At the DFT (PBEsol) level, ZnGaScO4 (Imma, No. 74) shows a hole conductivity effective mass (directional harmonic mean) of 1.314 mₑ. According to PBE+D3(BJ), LiAsNF (R3m, No. 160) has a mean atomic volume of 12.1 Å^3/atom.